Computed values

HgAg2GeTe3Se in Cm was studied in r2SCAN+rVV10, where its magnetization M equals 0.00 Bohr magnetons per atom.

Within r2SCAN+rVV10, SnLa4Te3 in I4/mmm is found to have a magnetization M of 0.00 Bohr magnetons per atom.

Within r²SCAN, Al10Fe2La in Cmcm is found to have a magnetization M of 0.00 Bohr magnetons per atom.

Zn16CdHg7Mg8S32 in P-42m was studied in r2SCANh, where its magnetization M equals 0.00 Bohr magnetons per atom.

Within r²SCAN, Cs2Mg3SnP4 in Ibam is found to have a magnetization M of 0.00 Bohr magnetons per atom.

Y2SbSe in R-3m was studied in r²SCAN, where its magnetization M equals 0.00 Bohr magnetons per atom.

CoS in F-43m was studied in r²SCAN, where its magnetization M equals 0.00 Bohr magnetons per atom.

Within HSE06, InMg2CuSe4 in I-42m is found to have a magnetization M of 0.00 Bohr magnetons per atom.

Within r²SCAN, ZnCdCu4Si2S8 in P-42m is found to have a magnetization M of 0.00 Bohr magnetons per atom.

ordered AgCd0.5Zn0.5 in P4/mmm was studied in r²SCAN, where its magnetization M equals 0.00 Bohr magnetons per atom.

Within r²SCAN, Mn3V3Si2 in R3m is found to have a magnetization M of 0.50 Bohr magnetons per atom.

Within r²SCAN, ZrTh31 in Pm-3m is found to have a magnetization M of 0.00 Bohr magnetons per atom.

Within vdW-DF3-opt2, Nb2Te in P4/nmm is found to have a magnetization M of 0.00 Bohr magnetons per atom.

Within r2SCAN+rVV10, NbHfB4 in Immm is found to have a magnetization M of 0.00 Bohr magnetons per atom.

Within r2SCAN+rVV10, ZrZnCs2Se4 in Fddd is found to have a magnetization M of 0.00 Bohr magnetons per atom.

Within r²SCAN, Cu5Ga9Se16 in P-4m2 is found to have a magnetization M of 0.00 Bohr magnetons per atom.

Sn3Na2O7 in Pnma was studied in r²SCAN, where its magnetization M equals 0.00 Bohr magnetons per atom.

V7In8CoO32 in Fmm2 was studied in r²SCAN (remark: the magnetic order is undecided), where its magnetization M equals 0.08 Bohr magnetons per atom.

Within r2SCAN+rVV10, NiAs-type MgPo in P63/mmc is found to have a magnetization M of 0.00 Bohr magnetons per atom.

Within r2SCAN+U, Ti4Ca3BaO12 in P4/mmm is found to have a magnetization M of 0.00 Bohr magnetons per atom.

ordered Hf0.5Zr1.5N in Amm2 was studied in r²SCAN, where its magnetization M equals 0.00 Bohr magnetons per atom.

B2 IrAl in Pm-3m was studied in PBEsol, where its magnetization M equals 0.00 Bohr magnetons per atom.

NbTi4SiSb2 in I4/mcm was studied in r²SCAN, where its magnetization M equals 0.00 Bohr magnetons per atom.

GaTi3C4 in Pm-3m was studied in r²SCAN, where its magnetization M equals 0.00 Bohr magnetons per atom.

SnMgY in P-62m was studied in r²SCAN, where its magnetization M equals 0.28 Bohr magnetons per atom.

Within r2SCAN+rVV10, Mg2BaSb2 in P-3m1 is found to have a magnetization M of 0.00 Bohr magnetons per atom.

SnGaBa2N in P2_1/m was studied in r²SCAN, where its magnetization M equals 0.00 Bohr magnetons per atom.

Within optB86b-vdW, Ta2Se in P4/nmm is found to have a magnetization M of 0.00 Bohr magnetons per atom.

Within r2SCAN+rVV10, Sc2MgO in P63/mmc is found to have a magnetization M of 0.00 Bohr magnetons per atom.

Within r²SCAN, GaCo2 in Pnma is found to have a magnetization M of 1.02 Bohr magnetons per atom.

Within r²SCAN, Bi15InNb16O64 in P1 is found to have a magnetization M of 0.00 Bohr magnetons per atom.

Within PBEsol, CaGe in Cmcm is found to have a magnetization M of 0.00 Bohr magnetons per atom.